{"compound": "ErAgCs2Br6", "space_group": "Fm-3m, No. 225", "method": "HSE06, on r2SCAN's cells", "remark": "4f levels left out", "HSE06 band gap volume deformation potential [eV]": -1.95, "pressure coefficient of the HSE06 band gap [meV per GPa]": 77.2}
{"compound": "Al3ScC3", "space_group": "Pbca, No. 61", "method": "HSE06, on r2SCAN's cells", "HSE06 band gap volume deformation potential [eV]": 0.85, "pressure coefficient of the HSE06 band gap [meV per GPa]": -4.8}